Crystal & Space group & Method & Refractive index n$_a$ at 589 nm & Refractive index n$_b$ at 589 nm & n$_c$(589 nm) \\
\hline
La3TaO7 & Cmmm & r²SCAN shifted to the HSE06 gap & 2.06 & 2.07 & 2.09 \\